| crystal | symmetry | system | method | remark | result |
|---|---|---|---|---|---|
| 3C-SiC | F-43m, cubic | Na at the C position (Na_C), q = +2, spin 1/2, with off-center relaxation of Na, defects at 1×10²⁶ m⁻³, phonon-electron scattering omitted | r2SCAN + T-matrix and Boltzmann transport | this method missed its lab check on dopants that give free carriers; the defect's scattering is probably a little low; leaves out scattering by the defect's spin or reorientation; rough, as an atom is too loosely held to be harmonic | lattice thermal conductivity at 300 K (with only the defect's force-constant change) 193 W/(m K) |
| ZnInGaO4 | R3m, rhombohedral | Ti at the Ga position (Ti_Ga), ordered approximant, net defect charge +1 e, 1×10²⁶ defects/m³, e-ph scattering omitted | HSE06 (partly with r2SCAN force constants) + T-matrix and Boltzmann transport | the same calculation in r2SCAN missed its lab check on dopants that give free carriers; the defect's scattering is probably a little low; the real, disordered material conducts heat much less well | lattice thermal conductivity at 300 K (along c) 17.4 W/(m K) |